Crystal  Space group  System  Method  Remark  Result
bismuth in place of an titanium atom in amorphous TiB2  -  mean across local environments, one per site  DFT-r2SCAN  a learned potential made the glass  Bader effective charge of Bi, positive for electron loss 0.35 e; VB(Bi) 19.4 Å³; atomic magnetic moment of Bi 0 Bohr magnetons; separation of the bismuth atom from its closest neighbor 2.47 angstrom
Ta2N  P-31m  Bi migration by the vacancy mechanism, on Ta's site, paired with a vacancy of Ta  DFT-r2SCAN  -  Bader charge on Bi at the saddle point 0.09 e; transition-state bismuth magnetic moment 0 Bohr magnetons; saddle-point relaxation volume 8.0 Å³; shortest Bi-N interatomic distance at the saddle point 2.34 angstrom; shortest Bi-Ta interatomic distance at the saddle point 2.86 angstrom